r2SCAN predicts that La<sub>2</sub>Ru<sub>2</sub>Si<sub>2</sub>C in C2/m, no. 12 has a density of 6.76 g/cm³, an energy above competing phases of -15 meV/atom, a cohesive energy of 6.13 eV/atom and a states at Fermi level of 0.38 per eV per atom.
r2SCAN+rVV10 predicts that MgZr<sub>5</sub>N<sub>6</sub> in P-3m1, no. 164 has a density of 6.62 g/cm³, an energy above competing phases of 39 meV/atom, a cohesive energy of 6.94 eV/atom and a states at Fermi level of 0.26 per eV per atom.
r2SCAN predicts that HgZnSi<sub>2</sub>P<sub>4</sub> in I-4, no. 82 has a density of 4.63 g/cm³, an energy above competing phases of 7 meV/atom and a cohesive energy of 3.36 eV/atom.
r2SCAN gives Lu2BeO4 in Pnma a density of 8.14 g/cm³, an energy above competing phases of 42 meV/atom and a cohesive energy of 6.97 eV/atom.
r2SCAN+U predicts that Cu<sub>7</sub>V<sub>6</sub>O<sub>19</sub> in P-1, no. 2 has a density of 5.11 g/cm³ and an energy above competing phases of 0 meV/atom.
r2SCAN predicts that W<sub>2</sub>Mn<sub>3</sub>Si in P6<sub>3</sub>/mmc, no. 194 has a density of 12.23 g/cm³, an energy above competing phases of 48 meV/atom, a cohesive energy of 5.19 eV/atom and a states at Fermi level of 0.45 per eV per atom.
r2SCAN+rVV10 predicts that wurtzite CdSe in P63mc has a density of 5.59 g/cm³, an energy above competing phases of -376 meV/atom and a cohesive energy of 2.74 eV/atom. Experimentally, it has a density of 5.68 g/cm³ (hexagonal, class 6mm) and a cohesive energy of 484 kJ/mol (heats of formation).
r2SCAN+rVV10 gives BiInO<sub>4</sub> in Cmmm, no. 65 a density of 8.11 g/cm³, an energy above competing phases of 22 meV/atom, a cohesive energy of 4.13 eV/atom and a states at Fermi level of 0.01 per eV per atom.
r2SCAN gives SrFe4As12 in Im-3 a density of 6.92 g/cm³, an energy above competing phases of 7 meV/atom, a cohesive energy of 3.49 eV/atom and a states at Fermi level of 0.10 per eV per atom.
r2SCAN+U gives 6H hexagonal perovskite Ba<sub>3</sub>Fe<sub>2</sub>WO<sub>9</sub> a density of 6.95 g/cm³ and an energy above competing phases of 29 meV/atom.
r2SCAN+rVV10 gives Bi<sub>2</sub>AsSe in R-3m, no. 166 a density of 8.74 g/cm³, an energy above competing phases of 96 meV/atom, a cohesive energy of 2.81 eV/atom and a states at Fermi level of 0.477 per eV per atom.
r2SCAN predicts that KGdO2 in R-3m has a density of 5.70 g/cm³, an energy above competing phases of -153 meV/atom and a cohesive energy of 5.56 eV/atom. When it is measured, the density is 5.65 g/cm³ (α-NaFeO2 type, powder, directly measured, not X-ray density).
vdW-DF3-opt2 gives HfBi in Cmcm, no. 63 a density of 13.20 g/cm³, an energy above competing phases of -4 meV/atom and a states at Fermi level of 0.52 per eV per atom.
r2SCAN+U gives Cu2Sc2O5 in Pna21 a density of 4.89 g/cm³ and an energy above competing phases of 27 meV/atom.
r2SCAN+U gives Cd(VO)<sub>2</sub>(PO<sub>4</sub>)<sub>2</sub> in Fdd2, no. 43 a density of 4.41 g/cm³ and an energy above competing phases of -12 meV/atom.
r2SCAN predicts that brannerite-type ZnV<sub>2</sub>O<sub>6</sub> has a density of 4.36 g/cm³, an energy above competing phases of 4 meV/atom and a cohesive energy of 5.43 eV/atom. Experiment gives ZnV2O6 (C2) a density of 4350 kg/m³.
r2SCAN+rVV10 predicts that Hf<sub>3</sub>PSe<sub>3</sub> in Pm-3m, no. 221 has a density of 9.07 g/cm³, an energy above competing phases of 179 meV/atom, a cohesive energy of 5.85 eV/atom and a states at Fermi level of 0.38 per eV per atom.
r2SCAN+rVV10 predicts that Na<sub>3</sub>Sr<sub>3</sub>GaP<sub>4</sub> in P6<sub>3</sub>mc, no. 186 has a density of 3.14 g/cm³, an energy above competing phases of -23 meV/atom and a cohesive energy of 3.37 eV/atom.
r2SCAN+U+rVV10 gives Mg<sub>2</sub>VBr<sub>6</sub> in C2/m, no. 12 a density of 4.07 g/cm³ and an energy above competing phases of 0 meV/atom.
r2SCAN+rVV10 gives BaCdSbP in I4/mmm, no. 139 a density of 5.95 g/cm³, an energy above competing phases of 34 meV/atom and a cohesive energy of 3.26 eV/atom.
r2SCAN+rVV10 gives Be<sub>2</sub>GeSiP<sub>4</sub> in I-4, no. 82 a density of 2.97 g/cm³, an energy above competing phases of 0 meV/atom and a cohesive energy of 4.25 eV/atom.
r2SCAN predicts that Zr3Rh3In in Cmcm has a density of 8.80 g/cm³, an energy above competing phases of 98 meV/atom, a cohesive energy of 5.83 eV/atom and a states at Fermi level of 0.53 per eV per atom.
rev-vdW-DF2 gives InAsSe in Pnma, no. 62 a density of 5.54 g/cm³.
r2SCAN gives full-Heusler Rh<sub>2</sub>MnPb a density of 12.10 g/cm³, an energy above competing phases of 0 meV/atom, a cohesive energy of 4.52 eV/atom and a states at Fermi level of 0.32 per eV per atom.
r2SCANh gives DyO(NO3) in Aem2 a density of 5.30 g/cm³ and an energy above competing phases of 12 meV/atom.
PBEsol predicts that Nb<sub>2</sub>BN in Cmcm, no. 63 has a density of 8.06 g/cm³, an energy above competing phases of 13 meV/atom and a states at Fermi level of 0.28 per eV per atom. Experiment gives Nb2BN (Cmcm) a density of 7.85 g/cm³ (orthorhombic, powder, X-ray density, nitrogen-deficient Nb2BN(1-x), X-ray diffraction).
r2SCAN gives TaV<sub>3</sub> in Fm-3m, no. 225 a density of 9.32 g/cm³, an energy above competing phases of 120 meV/atom, a cohesive energy of 5.48 eV/atom and a states at Fermi level of 1.12 per eV per atom.
r2SCAN+U gives NiGeTeO6 in P312 a density of 6.18 g/cm³ and an energy above competing phases of 19 meV/atom.
r2SCAN gives MgAl<sub>2</sub>Te<sub>4</sub> in I-4, no. 82 a density of 4.24 g/cm³ and an energy above competing phases of -12 meV/atom.
r2SCAN+rVV10 predicts that La<sub>5</sub>Bi<sub>4</sub>Te in Immm, no. 71 has a density of 7.69 g/cm³, an energy above competing phases of 3 meV/atom, a cohesive energy of 4.82 eV/atom and a states at Fermi level of 0.29 per eV per atom.
r2SCAN predicts that BiSbSeBr in R-3m has a density of 5.99 g/cm³, an energy above competing phases of 9 meV/atom and a cohesive energy of 2.64 eV/atom.
r2SCAN predicts that SmNbB4 in P6/mmm has a density of 7.36 g/cm³, an energy above competing phases of -19 meV/atom and a states at Fermi level of 0.14 per eV per atom.